Compound & Symmetry & Method & Result \\
\hline
FeRhF6 & P-31c & r2SCAN+U & electron density of states mass 8.8 m_e; effective density of conduction states at 300 K 6.6e+20 per cm³; distance to the next conduction band of its spin 0.00 eV; distance to the conduction bottom of the other spin 0.75 eV; hole mass 7.8 m_e; hole density of states mass 11 m_e \\
Na$_{6}$PdF$_{12}$ & P-1 & r2SCAN & electron density of states mass 17 m_e; effective density of conduction states at 300 K 1.7e+21 per cm³; distance to the next conduction band of its spin 0.29 eV; hole density of states mass 23 m_e; effective density of valence states at 300 K 2.7e+21 per cm³; distance to the next valence band of its spin 0.05 eV \\
CuSbS$_{3}$ & R-3 & r2SCAN+rVV10 & electron density of states mass 0.14 m_e; effective density of conduction states at 300 K 1.4e+18 per cm³; distance to the next conduction band 0.52 eV; hole mass 0.79 m_e; hole density of states mass 3.4 m_e; effective density of valence states at 300 K 1.6e+20 per cm³ \\
Sr2BiCuO6 & C2/m & r2SCAN & electron density of states mass 7.3 m_e; effective density of conduction states at 300 K 5e+20 per cm³; distance to the next conduction band 1.58 eV; hole mass 1.7 m_e; hole density of states mass 1.9 m_e; effective density of valence states at 300 K 6.6e+19 per cm³ \\
(H$_{3}$O)BF$_{4}$ & P-1 & r2SCAN+rVV10 & electron density of states mass 0.61 m_e; effective density of conduction states at 300 K 1.2e+19 per cm³; distance to the next conduction band 2.97 eV; hole mass 14 m_e; hole density of states mass 18 m_e; effective density of valence states at 300 K 2e+21 per cm³ \\
CsCdRuCl$_{6}$ & C2 & r2SCAN+rVV10 & electron density of states mass 5.5 m_e; effective density of conduction states at 300 K 3.2e+20 per cm³; distance to the next conduction band of its spin 0.00 eV; distance to the conduction bottom of the other spin 1.38 eV; hole mass 14 m_e; hole density of states mass 8.9 m_e \\
chromous oxide & Cccm & r2SCAN+U & electron density of states mass 2.1 m_e; effective density of conduction states at 300 K 7.7e+19 per cm³; distance to the next conduction band of its spin 0.00 eV; hole mass 2.1 m_e; hole density of states mass 2.0 m_e; effective density of valence states at 300 K 7.3e+19 per cm³ \\
Ba$_{3}$HfF$_{10}$ & Cmcm & r2SCAN & electron density of states mass 6.3 m_e; effective density of conduction states at 300 K 4e+20 per cm³; distance to the next conduction band 0.01 eV; hole mass 16 m_e; hole density of states mass 12 m_e; effective density of valence states at 300 K 1.1e+21 per cm³ \\
Cs$_{2}$MnNp$_{2}$Se$_{6}$ & C2/m & r2SCAN+rVV10 & electron density of states mass 17 m_e; effective density of conduction states at 300 K 1.8e+21 per cm³; distance to the next conduction band of its spin 0.01 eV; hole mass 19 m_e; hole density of states mass 9.4 m_e; effective density of valence states at 300 K 7.2e+20 per cm³ \\
Mg2GaTaN4 & Pmn21 & r2SCAN & electron density of states mass 2.1 m_e; effective density of conduction states at 300 K 7.7e+19 per cm³; distance to the next conduction band 0.66 eV; hole mass 2.0 m_e; hole density of states mass 3.0 m_e; effective density of valence states at 300 K 1.3e+20 per cm³ \\
Ba$_{2}$CeInS$_{5}$ & Cmc2$_{1}$ & r2SCAN+rVV10 & electron density of states mass 0.41 m_e; effective density of conduction states at 300 K 6.7e+18 per cm³; distance to the next conduction band of its spin 0.49 eV; hole density of states mass 23 m_e; effective density of valence states at 300 K 2.8e+21 per cm³; distance to the next valence band of its spin 0.00 eV \\
Gd2TiO5 & Pnma & r2SCAN & electron density of states mass 4.6 m_e; effective density of conduction states at 300 K 2.5e+20 per cm³; distance to the next conduction band of its spin 0.01 eV; hole mass 2.7 m_e; hole density of states mass 5.9 m_e; effective density of valence states at 300 K 3.6e+20 per cm³ \\
FrAgPuS$_{3}$ & Cmcm & r2SCAN+rVV10 & electron density of states mass 6.4 m_e; effective density of conduction states at 300 K 4.1e+20 per cm³; distance to the next conduction band of its spin 0.00 eV; distance to the conduction bottom of the other spin 1.33 eV; hole mass 1.8 m_e; hole density of states mass 1.9 m_e \\
PbBiInCl$_{6}$ & P-31c & r2SCAN+rVV10 & electron density of states mass 0.67 m_e; effective density of conduction states at 300 K 1.4e+19 per cm³; distance to the next conduction band 0.19 eV; hole mass 0.81 m_e; hole density of states mass 0.78 m_e; effective density of valence states at 300 K 1.7e+19 per cm³ \\
Li4PmHo3Se8 & R-3m & r2SCAN & electron density of states mass 0.94 m_e; effective density of conduction states at 300 K 2.3e+19 per cm³; distance to the next conduction band 0.00 eV; hole mass 0.77 m_e; hole density of states mass 2.1 m_e; effective density of valence states at 300 K 7.7e+19 per cm³ \\
CaInPuCl6 & P-31c & r2SCAN+rVV10 & electron density of states mass 15 m_e; effective density of conduction states at 300 K 1.4e+21 per cm³; distance to the next conduction band of its spin 0.00 eV; distance to the conduction bottom of the other spin 1.64 eV; hole density of states mass 21 m_e; effective density of valence states at 300 K 2.5e+21 per cm³ \\